DFT results

[optB88-vdW] Sr3PdCu, (010) thin film, about 8 Å thick (on the ordered crystal's own axes), with Na for the outermost Sr: WF = 3.3 eV
[DFT-r2SCAN] MgSnP, (100) thin film, about 9 Å thick (on the ordered crystal's own axes), with Ca for the outermost Mg: WF = 2.7 eV
[HSE06+D3(BJ)] HfVSnS6 [Cm], sheet, 2 layers: max. atomic spin moment m_s = 1.095 Bohr magnetons
[DFT-HSE06] NdTeCl, (001) thin film, about 8 Å thick, with Se for the outermost Te: CBM depth below vacuum = 4.6 eV
[PET-MAD-S 1.6 (machine-learned potential)] Ta4GaB(1 0 1) surface [P4/mcc], 9.6 Å film: specific surface energy = 2.9 J/m2
[DFT-PBEsol] Ba4SnP(1 0 1) surface [P4/mmm], 13.7 Å film: WF = 1.8 eV
[HISS+SOC] BaPtZnIn(11-20) surface [R3m], 4.5 Å film: calculated E_gap = 0.0 eV
[DFT-PBEsol] Ag2Cu4AsPS8 [Pm]: m_e* = 0.15 mₑ